{"compound": "Sn6Se11S", "space_group": "#8", "method": "MACE-MPA-0+D3(BJ) (machine-learned potential)", "volume [Å³/atom]": 25.5}
{"compound": "ordered MgIn0.8Ga0.2", "space_group": "#123", "system": "In-site Cd (CdIn) (site 2 of 2), 1-in-16 replacement", "method": "PET-OMAD-S (machine-learned potential)", "substitution energy [eV]": 0.05}
{"compound": "NiPtFe2(100) surface", "space_group": "#119", "system": "7.3-Å-thick slab", "method": "PBEsol", "work function [eV]": 4.75}
{"compound": "RhLaSi3", "space_group": "#107", "system": "Si-site Ga (GaSi) (5-fold site), 16.7% Ga-doped", "method": "r²SCAN", "lattice constant a [Å]": 4.284, "lattice constant c [Å]": 9.966, "mean distance from the doped site to its 5 nearest neighbours [Å]": 2.665, "change in volume per atom [%]": 1.685}
{"compound": "Cr2CuCoO8", "space_group": "#12", "method": "WC", "remark": "doubtful: it includes the strain energy of another functional's geometry", "energy of mixing from CuCrO4 and CoCrO4 in the Cmcm structure [meV/atom]": -44.20}
{"compound": "AcOH(10-10) surface", "space_group": "#166", "system": "7.2-Å-thick slab", "method": "PBEsol", "ionization energy [eV]": 4.33}
{"compound": "BiLa2Mg2SbO", "space_group": "#63", "method": "HSE06", "formation energy [eV/atom]": -1.41}
{"compound": "Lu4As2SbBi", "space_group": "#10", "method": "BEEF-vdW", "remark": "doubtful: it includes the strain energy of another functional's geometry", "formation energy [eV/atom]": -1.06}
{"compound": "Ru5Hf4Y(110) surface", "space_group": "#123", "system": "9.1-Å-thick slab", "method": "vdW-DF2", "remark": "doubtful: it includes the strain energy of another functional's geometry", "surface energy [J/m2]": 1.81}
{"compound": "NiCuIn4", "space_group": "P4/mmm", "system": "(101) surface, 3.6 Å film", "method": "PBEsol", "density of states within about 0.2 eV of the Fermi level [states/eV per atom]": 0.610}
{"compound": "cubic rhenium trioxide", "space_group": "#221", "system": "O-site S (SO), 1-in-24 replacement", "method": "r²SCAN", "lattice constant a [Å]": 3.736, "mean distance from the doped site to its 2 nearest neighbours [Å]": 2.259, "change in volume per atom [%]": -0.836}
{"compound": "C14 Laves phase Tc2Sc(10-10) surface", "system": "9.0-Å-thick slab", "method": "r²SCAN", "mean distance to the nearest neighbour [Å]": 2.630, "distance between the film's outermost nuclei [Å]": 7.401, "shortest distance between two atoms [Å]": 2.404}
{"compound": "Pt9YCa2", "space_group": "#12", "method": "HSE06", "density of states within about 0.4 eV of the Fermi level [states/eV per atom]": 0.488}
{"compound": "Al2GaAs3(11-20) surface", "space_group": "#156", "system": "6.0-Å-thick slab", "method": "PBEsol+D3", "ionization energy [eV]": 5.23}
{"compound": "In3Hf10Sb3", "space_group": "#189", "system": "In-site Sn (SnIn), 1-in-6 replacement", "method": "r²SCAN", "lattice constant a [Å]": 8.402, "lattice constant c [Å]": 5.692, "mean distance from the doped site to its 11 nearest neighbours [Å]": 3.054, "change in volume per atom [%]": -0.034}
{"compound": "ordered Ge0.5Si0.5O2", "space_group": "#113", "system": "neutral Si vacancy (VSi), relative to the pure elements, supercell of 24 atoms", "method": "MACE-MPA-0 (machine-learned potential)", "formation energy [eV]": 13.56}
{"compound": "TaHfSi(100) surface", "space_group": "#129", "system": "11.3-Å-thick slab", "method": "r2SCAN+SOC", "work function [eV]": 4.24}
{"compound": "BiSn7Ni6", "space_group": "#6", "system": "Sn-site Pb (PbSn) (site 5 of 7), 1-in-14 replacement", "method": "r2SCAN+SOC", "density of states within about 0.4 eV of the Fermi level [states/eV per atom]": 0.429}
{"compound": "CuAg4", "system": "(001) slab, approx. thickness: 9 Å, orientation: {111} (parent cubic basis)", "method": "optPBE-vdW", "work function [eV]": 4.73}
{"compound": "Cu4Au4Ge", "space_group": "#139", "method": "PET-MAD-S 1.6 (machine-learned potential)", "formation energy [eV/atom]": 0.07}
{"compound": "GaCoTaLi", "space_group": "#216", "method": "PBEsol", "elastic constant C44 [GPa]": 129.9, "Poisson's ratio (Hill average)": 0.248, "longitudinal speed of sound in a polycrystal [km/s]": 5.417, "transverse speed of sound in a polycrystal [km/s]": 3.136, "elastic Debye temperature [K]": 446.4}
{"compound": "beryllium oxide", "space_group": "#136", "system": "O-site Br (BrO), 1-in-32 replacement", "method": "LDA", "calculated widest gap near the Fermi level [eV]": 6.463, "calculated gap between filled and empty levels [eV]": 0.000, "experimental value": "undoped BeO (P63mc): band gap = 10.59 eV (ground-state structure, not zinc-blende; at Γ)"}
{"compound": "Au2MgO4", "space_group": "#15", "method": "PBEsol", "remark": "doubtful: it relaxed to a cell whose proportions differ from the given one's by over 8%", "calculated widest gap near the Fermi level [eV]": 1.597, "calculated gap between filled and empty levels [eV]": 1.597}
{"compound": "V3WSe8", "space_group": "#8", "method": "rVV10", "net magnetic moment [μB/atom]": 0.19}
{"compound": "Rh2HfLa", "space_group": "#123", "system": "neutral Rh vacancy (VRh), 32-atom host supercell", "method": "r2SCAN+D3(BJ)-ATM", "density of states within about 0.4 eV of the Fermi level [states/eV per atom]": 0.758}
{"compound": "NaCl-type scandium monoselenide", "system": "Se-site B (BSe), 1-in-16 replacement", "method": "r2SCAN+SOC", "remark": "doubtful", "substitution energy [eV]": 1.31}
{"compound": "TlCdSbBr6", "space_group": "P312", "system": "neutral H interstitial, 27-atom cell", "method": "PBEsol+SOC", "net spin moment of the cell [μB]": 0.990, "largest spin moment on one atom [μB]": 0.334, "largest orbital moment on one atom, in size [μB]": 0.033}
{"compound": "CuPdHf(100) surface", "space_group": "#107", "system": "8.4-Å-thick slab", "method": "PBEsol", "density of states within about 0.2 eV of the Fermi level [states/eV per atom]": 0.740}
{"compound": "FrCdI3", "space_group": "C2/m", "method": "MS1", "mean electron effective mass [m_e]": 0.41}
{"compound": "BiSn2Ga2", "space_group": "#139", "system": "neutral Ga vacancy (VGa), 25-atom host supercell", "method": "r²SCAN", "remark": "doubtful: the cells may differ in a second way, such as a distortion that only some of them made, so their differences needn't come from the stated change", "density of states within about 0.4 eV of the Fermi level [states/eV per atom]": 0.435}
{"compound": "Ca3IrAl3Si2", "space_group": "P-62m", "system": "(10-10) surface, 17.8 Å film", "method": "rMS-RPBEl", "density of states within about 0.2 eV of the Fermi level [states/eV per atom]": 0.591}
{"compound": "Zr8C5N", "space_group": "#71", "method": "r²SCAN", "volume [Å³/atom]": 14.8}